Task: estimate the DFT (r2SCAN) result for a V_O+NH defect near the interface of monoclinic-phase HfO2(001) on amorphous SiO2 (m-HfO2 side of interface 1, defect-interface separation 0.7 Å) (remark: one site in one model; shallow levels aren't counted; the passivant doesn't stay bonded at the defect; the defect moves or rebonds away from this site).
Answer: thermodynamically stable charge state at EF = E_VBM of monoclinic HfO2 4 e and most stable charge state with the Fermi level at the conduction-band minimum of monoclinic HfO2 -2 e